DFT results

crystal  case  method  remark  isotropic ¹⁴N hyperfine coupling a [MHz]  axial ¹⁴N hyperfine coupling b (A∥ = a + 2b) [MHz]
wurtzite aluminium nitride  Zn dopant on an Al site neighboring a Hf dopant on an Al site (Zn_Al–Hf_Al), charge -1, spin 1/2, about Cs symmetry, nucleus: N with 3 Al at 1.87 to 1.89 Å and 1 Hf at 2.13 Å, 2.13 Å from the atom with the most spin  PBEsol on HSE06 geometries  rough, as it's sensitive to the k-mesh  9.07  1.04